Calculated properties

r2SCAN+rVV10 predicts that the (100) surface plane of monoclinic C6H5OF [P21, monoclinic] has a surface energy of 0.2 J m-2.

r²SCAN gives the (100) surface plane of tetragonal Li2CN2 [I4/mmm, tetragonal] a surface energy of 0.4 J m-2.

r²SCAN predicts that the (10-1) surface of MoMn2P12 [C2/c] (no spin) has an E_vac − EF of 5.3 eV.

r²SCAN gives the (201) surface plane of cubic TaGe [P213, cubic] an E_vac − EF of 4.3 eV.

r²SCAN gives the (100) surface plane of orthorhombic AuGa [Pnma, orthorhombic] a surface energy of 0.9 J m-2.

r2SCAN+rVV10 predicts that cubic antiperovskite Ba3SnO has a calculated band-gap energy of 0.0 eV.

r²SCAN predicts that perovskite GdNiO3 [Pnma, orthorhombic] has a D_calc of 8.17 g/cm³, an energy relative to the most stable decomposition products of -66 meV per atom, a cohesion energy of 5.90 eV atom⁻¹ and a D(EF) of 0.11 per eV per atom.

r²SCAN gives the (10-14) surface plane of rhombohedral Ag2Al5 [R-3m, rhombohedral] a surface energy of 0.8 J m-2.